Computed values

formula; system; method; remark; result
Al2O3 layer on the (0001) surface of GaN; "O vacancy with added 2 H (charge +2; 0.9 Å into the amorphous Al2O3 from the interface at the Ga face (0001) of GaN; nearest its centre are H at 1.0 Å, H at 1.8 Å and Al at 1.8 Å) in a stack"; PBEsol on HSE06 geometries; "atoms' shifts narrowly missed their lab check; one small model of the interface; the glass has partly ordered"; "defect-induced N 1s BE shift in the initial-state approximation (one atom, 2.6 Å from the defect center) 0.75 eV; defect-induced Ga 2p BE shift in the initial-state approximation (one atom, 2.8 Å from the defect center) 1.07 eV; defect-induced O 1s BE shift in the initial-state approximation (one atom, 2.8 Å from the defect center) 0.92 eV; defect-induced O 1s BE shift in the initial-state approximation (one atom, 3.0 Å from the defect center) 0.86 eV; defect-induced O 1s BE shift in the initial-state approximation (one atom, 3.1 Å from the defect center) 1.02 eV; defect-induced O 1s BE shift in the initial-state approximation (one atom, 3.4 Å from the defect center) 1.12 eV"
Si3N4/GaN (polar faces); "N dangling bond (backed by two Si and one Ga) (charge 0; spin moment 1 μB; 1.1 Å into the amorphous Si3N4 from the interface at the Ga face (0001) of GaN; nearest its centre are N at 0.0 Å, Si at 1.8 Å and Si at 1.8 Å) in a stack"; PBEsol on HSE06 geometries; "atoms' shifts narrowly missed their lab check; one small model of the interface"; "defect-induced N 1s BE shift in the initial-state approximation (one atom, 0.0 Å from the defect center) 0.14 eV; defect-induced Si 2p XPS binding energy shift in the initial-state approximation, averaged over 2 atoms located 1.8 Å from the center of the defect -0.12 eV; defect-induced Ga 2p BE shift in the initial-state approximation (one atom, 2.0 Å from the defect center) -0.09 eV; defect-induced N 1s BE shift in the initial-state approximation (one atom, 2.5 Å from the defect center) 0.32 eV; defect-induced N 1s BE shift in the initial-state approximation (one atom, 2.6 Å from the defect center) 0.18 eV; defect-induced N 1s BE shift in the initial-state approximation (one atom, 2.7 Å from the defect center) 0.08 eV"
SiO2 layer on the (1-100) surface of GaN; "N vacancy (charge +1; 0.6 Å into the GaN from the interface; nearest its centre are O at 0.1 Å, Si at 1.8 Å and Ga at 2.1 Å) in a stack"; PBEsol on HSE06 geometries; "atoms' shifts narrowly missed their lab check; one small model of the interface; atoms move off their sites"; initial-state N 1s BE shift due to the defect for the atom with the higher of 2 distinct values 3.3 Å from its center 0.60 eV